First-principles data

Q: What does rev-vdW-DF2 with HSE06 band edges give for Br_C in cubic C (space group Fd3̄m) (with the pure elements as reservoirs) (remark: not converged with the cell's size; not checked against measurements)?
A: The midgap formation energy is 17.91 eV and the stable charge state q at midgap EF is 1 e.

Task: estimate the r2SCAN+rVV10 result for the etch step (*N)3SiF + HF(g) → (*N)2SiF2 + *NH (HF breaking the Si-N back bond) on a-Si₃N₄ (NH₂ areal density = 4.3 nm⁻², NH areal density = 4.3 nm⁻²) (at the Si that starts bonded to F at 1.61, N at 1.74, N at 1.74 and N at 1.75 Å, whose 1.75 Å bond breaks, 1.16 nm² cell) (remark: not checked against measurements; one patch of a glass that a learned potential made; one site of one small amorphous model; the surface is metastable, as it has a lower form).
Answer: energy of adsorption before reaction (negative = favourable) -0.68 eV and net energy change from non-interacting reactants to product at the preferred site among those tested -1.25 eV

Task: estimate the r2SCAN-D4//ωB97X-D3(BJ) result for the gas-phase dissociation RuH2F2 → RuH2F + F (remark: not checked against measurements; a species has a lower, rearranged form).
Answer: bond dissociation energy at 0 K 5.10 eV

Q: What does r2SCAN+rVV10 give for Sc in place of Ga paired with a vacancy of N at the 180° domain wall on (21-30) in wurtzite GaN (an IDB* with a kink every 2½ cells, whose step moves those kinks, charge +1, defect at (0.333, 0.667, 0) and (-0.333, 0.333, 0) of the non-polar parent's cell, one defect per 87 Å² of wall)?
A: The shortest bond length of Sc at its most favorable position at the domain wall is 2.01 Å, the Bader atomic charge of Sc in the minimum-energy configuration at the domain wall is 1.84 e, the d_min(Sc) in the preferred domain is 2.02 Å and the q_Bader(Sc) in the preferred domain is 1.83 e.